Calculated properties

Ge(100)-(2×1), with one H on each dimer atom, ordered monolayer of the alkene C13H24 (Ge-H* + R-CH=CH2 → Ge-CH2CH2R*, R = undec-10-enyl), 3.13 molecules per nm², 1 per cell | rev-vdW-DF2 (remark: this kind of calculation missed its lab check) | SAM thickness (uncoated surface's top atom to molecules' top atom, H atoms excluded): 9.6 Å
Zn3MgSe4 [P-43m, No. 215], Au-for-Zn substitution, ordered alloy | DD-RSH-CAM (remark: a lower state may be missing; this method missed its lab check on levels) | emission bandwidth at 300 K for electron capture by a center of charge 0: 0.29 eV
gas-phase dissociation PdCpH → PdH + Cp | ωB97M-V//ωB97X-D3(BJ) (remark: not checked against measurements) | BDE at 0 K: 1.91 eV
amorphous In2O3 (a-In2O3), O atom (neighbours In at 2.10 Å (which has 5 O), In at 2.16 Å (6 O), In at 2.19 Å (6 O)), defect-free, quenched sample 2, rearranged to a lower-energy structure, broadened by 1 eV, energy axis aligned to the experimental ZnO peak | r2SCAN with a full core hole (remark: not checked against measurements; a learned potential made the glass) | O K-edge XAS peak cross-section (1st of 2 peaks): 0.73 Mb | O K-edge XAS peak cross-section (peak 2 of 2): 0.90 Mb
GaN(10-10), with one OH on each top Ga and one H on each top N, etch step *NH + HI(g) → I (on 1 Ga) + *NH-H (HI splitting its H-I bond), 0.99 nm² cell | r2SCAN+rVV10 | ΔZPE_rxn (separated reactants → product): 0.16 eV
Cl⁻ + TaCl3(NiPr2) dissociation channel of isolated TaCl4(NiPr2)⁻ | ωB97M-V//ωB97X-D3(BJ) (remark: not checked against measurements) | energy of dissociation at 0 K: 2.07 eV
O vacancy in amorphous In–Ga–Zn–O with a cation ratio In:Ga:Zn of 3:2:1, sample #8, 174 atoms | HISS (remark: a learned potential made the glass; not checked against measurements) | long-range diffusion barrier relative to the most stable site, q = +2: 1.72 eV
aqueous-phase Si-C oxidation of SiF3-CH2SiH3 (cluster model of either SiC or SiCO) by H2O2, reactants plus 3 explicit H2O, etchant conc. 1 M, multistep oxidative route | r2SCAN-D4/SMD//B3LYP-D4 (remark: this method missed its lab check; the change with temperature is unreliable) | log10(k_Eyring/s⁻¹) per bond at 80 °C with 1 mol/L etchant: 0.3
4H-SiC, antisite C on the Si sublattice adjacent to antisite C on the Si sublattice, 4H polytype, charge +2, on the Si site with 4 C at 1.88 to 1.89 Å, atom: Si with 4 C at 1.86 to 1.96 Å, 2.9 Å from the defect | HSE06 ΔSCF on r2SCAN geometries (remark: such values missed their lab check; the frozen core may make Si's shifts 10 to 20% too large) | Si 2p BE shift referenced to the same crystallographic site in the pristine host: 0.89 eV | Si 2p core-level binding energy shift relative to the average over Si sites in the perfect crystal: 0.87 eV
baddeleyite-type HfO2, Al-for-Hf substitution adjacent to an Al-for-Hf substitution, total magnetic moment 2 μB for q = +2 and 1 μB for q = +1 | HISS (remark: the same atoms are lower as another defect; the host also self-traps holes; such values missed their lab check) | vertical photoionization energy for hole emission from charge state +2: 2.58 eV
F-43m AlSb host with tin incorporated at 1.56% of the aluminum lattice positions (2.7×10²⁰ cm⁻³), periodic dopant array, charge state q = 0, cell fixed to the undoped r2SCAN+rVV10 lattice, no SOC | r2SCAN meta-GGA (remark: not checked against measurements; the conduction band edge is ill-defined) | shift of the lowest split CBM level upon doping: -0.175 eV | spectral weight (split conduction band edge, lowest level): 22 % | doping-induced shift of the second-lowest level of the split conduction band edge: 0.021 eV | Bloch spectral weight of the next-to-lowest level of the split CB edge: 77 %
Ir(211): BH2OC(CF3)(CHC(CF3)(O))* -> BHOC(CF3)(CHC(CF3)(O))* + H* | optB88-vdW//rev-vdW-DF2 (remark: the same calculation in rev-vdW-DF2 missed its lab check; a bond is so stretched that an adsorbate may be little more than its pieces; a lower, chelated state may have been missed; the barrier may be far too high, as the path may not begin at the reactant's lowest pose) | activation barrier relative to the adsorbed reactant: 0.30 eV
exchange reaction PtCl2(CO)2(g) + Al(C2H5)3(g) → Pt(C2H5)Cl(CO)2(g) + Al(C2H5)2Cl(g) | ωB97M-V//ωB97X-D3(BJ) | Eckart tunnelling correction κ for the highest-energy TS at 100 °C: 1 | Eckart tunnelling correction κ for the highest-energy TS at 200 °C: 1 | Eckart tunnelling correction κ for the highest-energy TS at 300 °C: 1 | Eckart tunnelling correction κ for the highest-energy TS at 400 °C: 1
the gas-phase protolysis TiF4 + PH3 → Ti(PH2)F3 + HF | transition-state theory with Eckart tunneling on ωB97M-V//ωB97X-D3(BJ) (remark: this method missed its lab check on rates) | log10 k at 100 °C (high-pressure limit, k in cm³ molecule⁻¹ s⁻¹): -36.4 | log10 k at 200 °C (high-pressure limit, k in cm³ molecule⁻¹ s⁻¹): -31.4 | log10 k at 300 °C (high-pressure limit, k in cm³ molecule⁻¹ s⁻¹): -28.1 | log10 k at 400 °C (high-pressure limit, k in cm³ molecule⁻¹ s⁻¹): -25.8
aqueous cleavage of the Si-O bond of Si(OH)3-OGe(OH)3 (a cluster model of SiGe's oxide) by HF2⁻ with NH4⁺, associative mechanism, 3 additional explicit waters, preformed etchant complex at 1 mol/L | r2SCAN-D4/SMD//B3LYP-D4 (remark: this method missed its lab check; the change with temperature is unreliable) | log10 k (Eyring, per bond, k in s⁻¹, 80 °C, 1 M preassociated etchant): 5.6
surface reaction SiH3CH3* → SiH2CH3* + H* on the silicon-terminated (111) face of C54-phase TiSi2 at an initial CH3 coverage of 10.3 per nm², slab cell with a surface area of 1.36 nm² | RPBE//rev-vdW-DF2 (remark: the layer has a lower arrangement that the search missed; the barrier may be too high, as the path starts above the reactants' lowest state; the surface itself rearranges; counts from the reactant's rearranged layer; may include a further rebuilding of the surface) | transition-state level on the energy profile, with the gas-phase reactant as zero: 3.39 eV
thermal ALD of Mo on Mo(111) from MoO2Cl2, then Si2H6, doses: 10 Pa for 2 s then 100 Pa for 10 s, with 5 s purges | a mean-field microkinetic model on rev-vdW-DF2 (worse than guessing on published processes) (remark: this model missed its lab check; some by-products' volatility is assumed; a real surface may go on oxidising; no growth of Mo, with solid SiO2 favoured; that may be false, as this functional puts deposition too far uphill; not yet steady) | net Mo atom uptake per ALD cycle at 300 °C: 0.00 atoms/nm²
Si on Hf's site near the interface of HfO2/SiO2 on Si(001), in amorphous HfO2, 1.9 Å away from interface 3, which is the second interface between SiO2 and HfO2, with 6 bonds to O | r2SCAN meta-GGA (remark: one site in one model; shallow levels aren't counted) | stable charge state throughout the Si band gap: 0.00 e
a single Ru adatom on Au(111) under 1.5% of biaxial tension | transition-state theory on PBEsol with r2SCAN+rVV10's prefactor (remark: not checked against measurements; only a scale, as the barrier is under 3 kT) | hopping rate per path in the easiest direction at 250 °C: 2.3e+11 s⁻¹ | hopping rate per path in the easiest direction at 400 °C: 3.9e+11 s⁻¹
a-InZnO (In:Zn = 5:1), O atom (neighbours Zn at 2.00 Å (which has 4 O), In at 2.11 Å (5 O), In at 2.19 Å (6 O), In at 2.41 Å (5 O); 3.24 Å from the defect) at an O vacancy (charge 0; the missing O was bonded to 3 In; nearest metals In at 1.7 Å, In at 1.8 Å, In at 2.1 Å, In at 3.5 Å and In at 3.8 Å) | HSE06 on r2SCAN geometries (remark: such values missed their lab check; a learned potential made the glass; it may ionize in a larger cell) | ¹⁷O quadrupole coupling C_Q (eQV_zz/h): 1.24 MHz | EFG asymmetry parameter η: 0.36
reaction Al(CH3CH(CH2)CH3)2(Cp)* → Al(CH3CH(CH2)CH3)2* + (Cp)* on Al/Cu-terminated η2-CuAl(001) (axes b < c < a) | rev-vdW-DF2 (remark: this method missed its lab check) | transition-state level on the energy profile, with the gas-phase reactant as zero: -1.47 eV
beta-Ga2O3 [C2/m], Ti on Ga's site, on the Ga site with 6 O neighbours at a mean 2.00 Å, net spin 0 μB at charge +1 and 1 μB at charge 0 | HISS (remark: such barriers missed their lab check, and real ones can be far lower) | classical thermal barrier for electron capture from the 1D configuration-coordinate model, starting charge state +1: 0.04 eV | Marcus electron-capture barrier, q = +1: 0.05 eV
CHCCH on Hf/N-terminated HfN(100) | r2SCAN+rVV10//rev-vdW-DF2 (remark: the same calculation in rev-vdW-DF2 missed its lab check) | energy of formation from CH4(g) and H2(g): 3.97 eV
transition state for F diffusion into W(100), F coverage 1.2 atoms/nm², between the most stable subsurface sites at depths of up to 2.15 Å and 2.15–4.3 Å | rev-vdW-DF2 | maximum displacement of the host atoms: 0.40 Å | strain energy in the host matrix: 2.74 eV
BaTiO3 (perovskite, 8 f.u. cell, 1 Pb in place of Ba), sp. gr. R3m, zero applied stress, pseudo-cubic basis with c ≥ b ≥ a | GGA-PBEsol (remark: the same calculation in PBEsol on the r2SCAN+rVV10 structure missed its lab check) | ion-clamped dielectric constant in the a direction: 6.19 | b-axis optical permittivity: 6.19 | clamped-ion dielectric constant in the c direction: 6.19
Sr-Sn codoped zincblende GaN with 12.5% and 12.5% of the cations replaced, respectively, cell and ions relaxed to zero stress, single Ga36Sr6Sn6N48 SQS cell | r2SCAN+rVV10 | effective coordination number of nitrogen: 3.6 | d_mean(N), bond length: 1.981 Å
monoclinic ZrO2 [P21/c], Mo on Zr's site, charge +1, spin 1/2, about C1 symmetry, nucleus: O with 1 Mo at 2.03 Å and 3 Zr at 2.20 to 2.33 Å, 2.03 Å from the atom with the most spin | PBEsol on HSE06 geometries | ¹⁷O Fermi contact term: 1.33 MHz | anisotropic ¹⁷O hyperfine coupling constant b (A∥ = a + 2b): -3.44 MHz | ¹⁷O quadrupole coupling constant: -2.39 MHz | spin density integrated over the atom's Voronoi cell: 0.021 electrons
P_C–H complex near the interface between SiO2 and the polar faces of 4H-SiC, 3.8 Å inside 4H-SiC from interface 1, SiO2/4H-SiC on the (0001) Si face | r2SCAN meta-GGA (remark: one site in one model; the passivant doesn't stay bonded at the defect; not checked against measurements) | passivation reaction energy E_r w.r.t. H2 molecules, with the Fermi energy at the centre of the 4H-SiC band gap (negative values exothermic): 1.87 eV
gaseous MnCp(CO)(SMe2), name: carbonyl(cyclopentadienyl)(dimethyl sulfide)manganese | ωB97X-D3(BJ) | length of the shortest bond between central Mn and ligand C: 1.779 Å | largest Mn–C separation between centre and ligand: 2.232 Å | Mn–S distance: 2.268 Å | C–Mn–Cp bond angle: 128 degrees | ∠C–Mn–S: 97 degrees | angle subtended at Mn by the cyclopentadienyl ring centre and the S atom: 135 degrees
ZrHfO4 [Pc, No. 7], Sc-for-Hf substitution, polar orthorhombic phase, Hf and Zr in alternate (001) planes, charge 0, spin 1/2, about C1 symmetry, nucleus: Sc with 7 O at 2.11 to 2.32 Å, part of the defect, 2.16 Å from the atom with the most spin | HSE06 hybrid DFT (remark: transition-metal guests' couplings missed their lab check; a lower, rearranged state exists) | a_iso(⁴⁵Sc): -14.7 MHz | axial anisotropic part b of the scandium-45 hyperfine tensor (A∥ = a + 2b): -0.29 MHz
amorphous In-Ga oxide (In:Ga = 3:1), In atom (with a share of the trapped electrons; neighbours O at 2.11, 2.15, 2.15 and 2.21 Å; nearest metal In at 2.86 Å; 3.98 Å from the defect) at interstitial H (charge -1; as a hydroxyl; nearest metals In at 2.5 Å, In at 2.6 Å, In at 2.8 Å, In at 3.0 Å and In at 3.3 Å) | r2SCAN meta-GGA (remark: such values missed their lab check, which had only other elements; a learned potential made the glass; it may ionize in a larger cell; metals trap two of the electrons, and in HSE06 such forms are almost never as stable as charge +1) | ¹¹⁵In NQCC (C_Q): 238 MHz | EFG asymmetry parameter η: 0.58
Si3N4 on polar-face GaN, N atom (bonded to 2 Si at 1.63 to 1.65 Å with an angle of 117°; 2.7 Å from the defect's centre; 3.5 Å into the amorphous Si3N4 from the interface at the Ga face (0001) of GaN) at an N vacancy (charge -1; 5.1 Å into the amorphous Si3N4 from the interface at the Ga face (0001) of GaN) in a stack | r2SCAN ΔSCF on HSE06 geometries (remark: atoms' shifts narrowly missed their lab check; one small model of the interface; includes a wider rearrangement of the stack; atoms move off their sites; a lower structure may be missing; includes this model's interface dipole) | N 1s binding energy minus its average over interior sites of the GaN without the defect: -1.97 eV